Computed values

In experiments on unstrained LiF (Fm-3m), the band gap is 13.6 eV (direct, at zone centre). When wurtzite LiF [P63mc] (-2% biaxial strain in the (11-20) plane) is calculated with GLLB-SC, the calculated band gap is 13.6 eV. When ordered Hf$_{1.5}$Zr$_{0.5}$NbN$_3$ [P3m1] (+2.4% biaxial strain in the (0001) plane) is calculated with PBE, the calculated band gap is 0.0 eV. When TiNbGa2 [Pmmm] (-2.25% biaxial strain in the (001) plane, other dimensions held) is calculated with PBEsol, the calculated band gap is 0.0 eV. We ran r2SCAN on PbHgSeTe [R3m] and found that its calculated band gap is 0.0 eV. We ran rVV10 on the Fe-Co-Ni compound Fe$_2$CoNi [Fm$\bar{3}$m] (at 12 GPa) and found that its calculated band gap is 0.0 eV. We ran GW (G0W0@PBE) on ordered Ge$_{0.5}$Si$_{0.5}$O$_2$ [Cmmm] and found that its calculated band gap is 5.6 eV. When CaTiO2S [P4/mmm] is calculated with GW (G0W0@PBEsol), the calculated band gap is 2.0 eV. When AuCuSn2 [P-3m1] is calculated with r2SCAN+SOC, the calculated band gap is 0.0 eV. We ran HSE06@PBE on ordered Sn$_{0.5}$Si$_{0.5}$O$_2$ [Pmma] (at 1.5 GPa) and found that its calculated band gap is 4.3 eV. In experiments on Ti (β (bcc), Im-3m) at ambient pressure, the band gap is 0 eV (metallic, no gap). We ran PBE on body-centered cubic Ti (at 2 GPa) and found that its calculated band gap is 0.0 eV. We ran PBE on Mo$_3$Fe$_3$AlGe (molybdenum iron aluminum germanide) [Pm] (+0.8% biaxial strain in the (010) plane) and found that its calculated band gap is 0.0 eV. When TaNb$_2$WO$_8$ (tantalum niobium tungsten oxide) [Cmm2] is calculated with PBE, the calculated band gap is 0.0 eV. Measurements on WSi2 (hexagonal, P6222) find a band gap of 0.4 eV (film, resistivity vs temperature). When hexagonal WSi2 [P6222] (-4.5% biaxial strain in the (0001) plane, other dimensions held) is calculated with r2SCAN, the calculated band gap is 0.3 eV. When ZnS (phase not stated) is measured, the band gap is 3.7 eV (0 K). When rocksalt ZnS [Fm$\bar{3}$m] is calculated with PBE+D3, the calculated band gap is 0.0 eV. When AuAgK$_4$SbAs [Cm] (+0.75% biaxial strain in the (001) plane) is calculated with B3PW91, the calculated band gap is 2.0 eV. We ran LDA on NbW$_2$CN$_2$ [Pm] (on the lattice of Ta2NbCN2) and found that its calculated band gap is 0.0 eV.